Calculated properties

| Compound | Space group | System | Theory | Remark | Result |
|---|---|---|---|---|---|
| the reaction CH3C(O)CHC(O)O* → CH3C(O)CHCO* + O* on Cu(111) | - | - | r2SCAN+rVV10//rev-vdW-DF2 | the same calculation in rev-vdW-DF2 missed its lab check | activation barrier relative to the adsorbed reactant 1.42 eV |
| tetragonal ScCu2Si2 | I4/mmm | J ⟂ [100] within the (001) surface plane, single crystal, Fuchs-Sondheimer-type diffuse surfaces with p = 0 | r2SCAN + a Boltzmann size-effect model | not checked against measurements; its bulk resistivity comes from a calculation that missed its lab check | square-wire resistivity at 295 K and 5 nm linewidth 47.7 μΩ cm; square-wire resistivity at 295 K and 10 nm linewidth 28.5 μΩ cm; square-wire resistivity at 295 K and 20 nm linewidth 18.6 μΩ cm |
| N vacancy near the interface, SiO2 on Si3N4 | - | depth 5.8 Å from interface 1 into amorphous Si3N4, site bonded to 3 Si, EF at VBM(a-Si3N4), relative to gas-phase N2 molecules | r2SCAN | one site in one model; includes a wider rearrangement of the stack; the carrier is trapped on other atoms nearby; not converged with the cell's size; not checked against measurements | defect formation energy E_f for q = +2 3.24 eV |
| amorphous In-Ga-Zn oxide (In:Ga:Zn = 5:1:6) | - | In atom (bonded to 6 O; 3.51 Å from the defect) at interstitial H (charge -1; as a hydroxyl; nearest metals Zn at 2.4 Å, Zn at 2.5 Å, In at 2.6 Å, In at 2.6 Å and In at 3.1 Å) | HSE06 on r2SCAN geometries | such values missed their lab check, which had only other elements; a learned potential made the glass; it may ionize in a larger cell; metals trap two of the electrons, and in HSE06 such forms are almost never as stable as charge +1; includes a lasting rearrangement of the glass | ¹¹⁵In quadrupole coupling C_Q (eQV_zz/h) 172 MHz |
| thermal (plasma-free) ALD of Mo on Mo(110), MoOCl3 + Si2H6 chemistry | - | doses: 10 Pa for 2 s then 100 Pa for 10 s, with 5 s purges | a mean-field microkinetic model on rev-vdW-DF2 (worse than guessing on published processes) | this model missed its lab check; some by-products' volatility is assumed; by-products leave only because the model's crowding weakens their binding; self-limited growth, with solid SiO2 favoured; the outcome rests on a by-product's vapour pressure, which is very unsure | net Mo deposition per ALD cycle at 300 °C 6.0 atoms/nm² |
| zinc-blende InP | F-43m | O_P center, neutral charge state, 1 unpaired electron, defect concentration 1 × 10²⁰ cm⁻³ | r2SCAN + T-matrix and Boltzmann transport | this method missed its lab check; leaves out scattering by the defect's spin or reorientation | κ_lat at 300 K with boundary scattering (L = 20 nm) 4.46 W/m-K; κ_lat at 300 K with boundary scattering (L = 100 nm) 11.2 W/m-K; κ_lat at 300 K with boundary scattering (L = 1000 nm) 25.4 W/m-K |
| t-HfO2 (110) slab in vacuum (P42/nmc, 8 cation layers) | - | indexed in a 3.6 × 3.6 × 5.2 Å basis, double-sided H2O adsorption, 2 per side per 26 Å² cell | r2SCAN+rVV10 | not checked against measurements; it may have no barrier to the lower form; only metastable | deviation of the cation interplanar spacing d_1,2 from its bulk value (planes indexed from the surface, averaged over the two film surfaces) 0.0 %; deviation of the cation interplanar spacing d_2,3 from its bulk value (planes indexed from the surface, averaged over the two film surfaces) -0.2 %; deviation of the cation interplanar spacing d_3,4 from its bulk value (planes indexed from the surface, averaged over the two film surfaces) 0.0 %; deviation of the cation interplanar spacing d_4,5 from its bulk value (planes indexed from the surface, averaged over the two film surfaces) 0.0 % |
| 4H-SiC | P63mc | P on C's site next to a vacancy of C, 4H polytype, charge +2, spin 1/2, on the quasi-cubic site of C and the quasi-cubic site of C, about C1 symmetry, nucleus: P with 4 Si at 2.16 to 2.21 Å, part of the defect, 3.56 Å from the atom with the most spin | HSE06 | the isotropic part lacks core polarization | ³¹P A-tensor principal component of least magnitude -5.61 MHz; intermediate-magnitude principal value of the ³¹P hyperfine tensor 6.05 MHz; largest-magnitude principal value of the ³¹P hyperfine tensor -6.66 MHz |
| cubic Ir | Fm-3m | substrate-free layer, 2.22 nm thick, parallel to the (111) plane, [10-1] transport, 10 ML slab, 300 K | PBEsol on rescaled r2SCAN geometries | not checked against measurements | ballistic conductance per unit width at E − EF = -0.2 eV 50.4 G₀/nm; ballistic conductance per unit width at E − EF = -0.1 eV 50.2 G₀/nm; ballistic conductance per unit width at E − EF = +0.1 eV 51.3 G₀/nm; ballistic conductance per unit width at E − EF = +0.2 eV 48.1 G₀/nm |
| glassy InGaZnO4 | - | O atom (neighbours Ga at 1.91 Å (which has 5 O), In at 2.16 Å (5 O), In at 2.17 Å (5 O), In at 2.22 Å (6 O)), sample 4, generated by quenching, no defect introduced, smeared by 1 eV, energy axis anchored to the peak position measured for ZnO | r2SCAN with half a core hole | such values missed their lab check; a learned potential made the glass | rising-edge energy at 0.25 Mb in the O K-edge absorption spectrum 532.06 eV; E_centroid (O K-edge XAS, 528–548 eV) 538.81 eV; X-ray absorption peak energy Ep (O K edge, 1st of 4 peaks) 534.3 eV; O K-edge XAS peak position (peak 2 of 4) 537.5 eV; O K-edge photoabsorption peak location (no. 3 of 4) 541.1 eV; oxygen K-edge absorption peak energy (4th of 4 peaks) 546.0 eV |
| amorphous Ta2O5 surface with an OH density of 4.7 nm⁻² | - | bis(ethylcyclopentadienyl)ruthenium adsorbed on a full inhibitor layer of (dimethylamino)trimethylsilane (bound by SiMe3(NMe2) + H* → SiC3H9* + C2H7N; 3.9 per nm²), 1.27 nm² of surface per supercell | transition-state theory on HSE06-D3(BJ)//r2SCAN+rVV10 | not checked against measurements; crowded by its periodic images; one patch of a glass that a learned potential made; the slab has a lower form; with estimated vibrations | Arrhenius activation energy of molecular desorption at 250 °C 0.74 eV; log10 of the rate coefficient for molecular desorption in s⁻¹ at 150 °C 9.4; log10 of the rate coefficient for molecular desorption in s⁻¹ at 250 °C 11.1; log10 of the rate coefficient for molecular desorption in s⁻¹ at 350 °C 12.2 |
| AlN(10-10), with one OH on each top Al and one H on each top N | - | Si atom (in C3H9Si; bonded to 3 C, and to O of the surface) of the adsorbed product of the step O-H* + SiMe3(NMe2) → O-SiMe3* + HNMe2, coverage 1.08 per nm² | r2SCAN on r2SCAN+rVV10 geometries | the surface is metastable, as it has a lower form; the product may have lower forms | Si Bader charge (ground state) 2.91 e; QTAIM charge of Si in the presence of the core hole, including the hole's charge 2.28 e; ΔN_Bader of the adsorbate (core-hole state minus ground state, overestimates charge transfer) 0.22 |
| W native oxide, modeled as a-WO3 with 4.1 OH/nm² | - | reaction O-H* + RuCpEt(CO)2 → O-Ru(C5H5)(CO)2* + C2H6 (RuCpEt(CO)2 = dicarbonyl(cyclopentadienyl)(ethyl)ruthenium), 1.46 nm² of surface per supercell | r2SCAN+rVV10 | this method missed its lab check on barriers; a lower path may exist; one patch of a glass that a learned potential made | energy barrier with respect to the adsorbed state 0.77 eV; transition-state energy relative to the separated reactants -0.05 eV |
| amorphous HfO2 capacitor with TiN(001) electrodes | - | O atom (bonded to 3 Hf at 2.06 to 2.07 Å; 4.1 Å into the amorphous HfO2 from the electrode's outer plane) in a stack | r2SCAN ΔSCF | atoms' shifts narrowly missed their lab check; one small model of the interface; the stack has a lower, rebuilt form; the oxide's binding energies are probably too high | O 1s core-electron binding energy (CEBE) from the Fermi level, with one-line calibration to experiment 531.31 eV |
| gas-phase reaction SnMe3(NEtMe) → SnMe3(NHMe) + C2H4 | - | - | transition-state theory on ωB97M-V//PBE0-D3(BJ) | not checked against measurements | log10 of the high-pressure-limit rate constant in s⁻¹ at 200 °C -14.4; log10 of the high-pressure-limit rate constant in s⁻¹ at 300 °C -9.5; log10 of the high-pressure-limit rate constant in s⁻¹ at 400 °C -6.1 |
| a-InGaZnO (In:Ga:Zn = 2:1:1) | - | O atom (bonded to 1 In, 1 Ga and 2 Zn; 3.88 Å from the defect) at interstitial H (charge +1; as a hydroxyl; nearest metals Zn at 2.2 Å, Ga at 2.4 Å, Zn at 2.4 Å, In at 2.6 Å and In at 2.8 Å) | HSE06 on r2SCAN geometries | such values missed their lab check; a learned potential made the glass; the sign means little, as η is near 1 | ¹⁷O quadrupolar coupling constant C_Q -2.64 MHz |